DFT results

Sc2Se3 (C2/c), Pb substituting for Sc (site 1 of 2), 1 in 12 / HSE (remark: doubtful: it includes the strain energy of another functional's geometry) / energy of substitution: 5.09 eV
TaSnS$_{3}$Se (P3m1, #156), neutral V$_{Se}$ center, 24-atom cell, from the pure elements / HSE06+D3(BJ) (remark: doubtful: it includes the strain energy of another functional's geometry) / energy of formation: 2.53 eV